First-principles data

With DFT-PBEsol, we obtain for Pd₉Sb₂Zn (P4/mmm) a G of 59 GPa and a Young modulus of 160 GPa. Calculations on BaMg₁₇Y (R3m) with DFT (r2SCAN) yield a V/N of 25.2 Å^3/atom.